Simulation summary

Crystal  Case  Method  Remark  Ir 4f7/2 XPS peak position on a Fermi-referenced binding-energy scale calibrated with one measured line [eV]  Ir 4f7/2 binding energy shift relative to the substrate peak [eV]  Ir 4f7/2 core-level shift excluding final-state screening, relative to the same line of the substrate [eV]  Core-hole screening contribution to the Ir 4f7/2 BE shift relative to the substrate signal [eV]
bare Ir(111)  surface Ir atom (bonded to 9 Ir, and to C and W of the adsorbate; 0.2 Å above the adsorbate-free surface's top heavy atom) beside reacted W(CO)6 (split into C4O4W (on Ir) and 2 × CO (on Ir)), coverage 0.98 per nm²  r2SCAN ΔSCF on r2SCAN+rVV10 geometries  its lab check passed, but had no case like this; other products may be lower  60.75  -0.06  -0.27  0.21